We ran harmonic transition-state theory on r2SCAN+rVV10//rev-vdW-DF2 on the reaction Ru(CH2CHCHCH2)(PhEt)* + O* → Ru(CH2CHCHCH2)* + cyclo[C(CH2CH3)(O)CHCHCHCHCH]* on Ru(0001) (PhEt: ethylbenzene) (remark: the same calculation in rev-vdW-DF2 missed its lab check on barriers; a bond is so stretched that an adsorbate may be little more than its pieces; the saddle is only one stage's, and another may be higher; a lower path, on which other bonds change too, may exist; the barrier may be far too high, as the path may not begin at the reactant's lowest pose; the path may not begin at the reactant's pose; DFT didn't follow the whole path) and found that its log10 of the forward rate constant in site⁻¹ s⁻¹ at 200 °C and unit coverages is -11.3, its log10 of the forward rate constant in site⁻¹ s⁻¹ at 300 °C and unit coverages is -7.1 and its log10 of the forward rate constant in site⁻¹ s⁻¹ at 400 °C and unit coverages is -4.2. When the reaction cyclo[CH2CH2CH2CHCH2CH2CHCH]* → cod* + H* on Rh(100) (cod: 1,5-cyclooctadiene) is calculated with harmonic transition-state theory on RPBE//rev-vdW-DF2, the log10 k_f(200 °C) in s⁻¹ is 9.2, the log10 k_f(300 °C) in s⁻¹ is 9.9, the log10 k_f(400 °C) in s⁻¹ is 10.5 and the log10 of the backward rate constant in site⁻¹ s⁻¹ at 300 °C and unit coverages is 6.3. We ran harmonic transition-state theory on r2SCAN+rVV10//rev-vdW-DF2 on the loss of one H atom from adsorbed Si2H6 to the Mo(321) surface, leaving SiH3SiH2* and H*, at a silicon precoverage of 5.4 atoms per nm² (lateral cell area: 1.11 nm²) (remark: the same calculation in rev-vdW-DF2 missed its lab check on clean surfaces' barriers; an adsorbate has partly split; it may split as it lands) and found that its log10 k_f(200 °C) in s⁻¹ is 11.6, its log10 k_f(300 °C) in s⁻¹ is 11.9 and its log10 k_f(400 °C) in s⁻¹ is 12.1. We ran harmonic transition-state theory on r2SCAN+rVV10//rev-vdW-DF2 on H transfer from H2O* to hfac* to form Hhfac* and OH* on the Ir(100) surface (Hhfac: hexafluoroacetylacetone (enol), hfac: hexafluoroacetylacetonate) (remark: the same calculation in rev-vdW-DF2 missed its lab check on barriers; a lower minimum lies just before the saddle) and found that its log10 of the forward rate constant in site⁻¹ s⁻¹ at 200 °C and unit coverages is 9.4, its log10 of the forward rate constant in site⁻¹ s⁻¹ at 300 °C and unit coverages is 9.6 and its log10 of the forward rate constant in site⁻¹ s⁻¹ at 400 °C and unit coverages is 9.8. When the splitting of SiH3N(CH3)2* into N(CH3)2* and SiH3* on the silicon-terminated (111) face of CoSi2 already carrying 5.4 adsorbed cobalt atoms per square nanometer (lateral cell area: 1.12 nm²) is calculated with harmonic transition-state theory on r2SCAN+rVV10//rev-vdW-DF2 (remark: the same calculation in rev-vdW-DF2 missed its lab check on clean surfaces' barriers; may include the slab's own magnetism; an adsorbed state may be short-lived; it may split as it lands; may be too fast, as any rise to the separated fragments isn't counted), the log10 k_f(200 °C) in s⁻¹ is -1.8, the log10 k_f(300 °C) in s⁻¹ is 1.0 and the log10 k_f(400 °C) in s⁻¹ is 2.9.